Simulation summary

Task: estimate the HSE06 hybrid DFT result for Nb3O4(PO4)2F in P21/c, no. 14.
Answer: calculated E_g^dir 3.94 eV and calculated E_g (with SOC) 3.94 eV

Q: What does HSE06 hybrid DFT give for Al2TeO6 in P-31m, no. 162?
A: The calculated E_g^dir is 3.78 eV, the calculated E_g (with SOC) is 3.79 eV, the crystal density is 5.57 g/cm3 and the energy relative to the most stable decomposition products is 93 meV per atom.

Task: estimate the HSE06 hybrid DFT result for the gallium titanium sulfide Ga2TiS4 in P3m1, no. 156.
Answer: calculated E_g^dir 1.34 eV, calculated E_g (with SOC) 1.16 eV, crystal density 3.15 g/cm3 and energy relative to the most stable decomposition products 34 meV per atom

Q: What does HSE06 hybrid DFT give for the rubidium gallium telluride RbGa3Te4 in P2/m, no. 10?
A: The calculated E_g^dir is 1.27 eV.

Q: What does HSE06 hybrid DFT give for MgSbF5 in P4/n, no. 85?
A: The calculated E_g^dir is 6.73 eV.

Task: estimate the HSE06 hybrid DFT result for CaMgTe2 in I41/amd.
Answer: calculated E_g^dir 2.21 eV and calculated E_g (with SOC) 1.80 eV

Q: What does HSE06 hybrid DFT give for Cr2B9P13 in R3m, no. 160?
A: The calculated E_g^dir is 0.74 eV and the crystal density is 3.43 g/cm3.

Task: estimate the HSE06+D3 result for InSbO3 in Pnma, no. 62.
Answer: calculated E_g^dir 3.36 eV, calculated E_g (with SOC) 3.26 eV, crystal density 6.86 g/cm3 and energy relative to the most stable decomposition products 97 meV per atom

Task: estimate the r2SCAN+rVV10 result for the aluminum tin sulfide Al2SnS4 in P43212, no. 96.
Answer: calculated E_g^dir 2.45 eV

Task: estimate the HSE06 hybrid DFT result for YSbI6 in R3, no. 146.
Answer: calculated E_g^dir 3.29 eV and calculated E_g (with SOC) 2.82 eV

Q: What does HSE06 hybrid DFT give for Na2NiGa6Al20O41 in Cm?
A: The calculated E_g^dir is 4.50 eV.

Task: estimate the r2SCANh result for Hf3PdPtAuAl2Sb in P3m1, no. 156.
Answer: calculated E_g^dir 0.84 eV, calculated E_g (with SOC) 0.73 eV, crystal density 10.96 g/cm3 and energy relative to the most stable decomposition products 50 meV per atom